Simulation summary

- cubic perovskite NbBaO3: LDA ν (Hill average) 0.278, vL (polycrystal) 7.007 km s⁻¹, transverse sound velocity vt of the polycrystalline aggregate 3.889 km s⁻¹, Debye temperature from elastic constants 544.6 K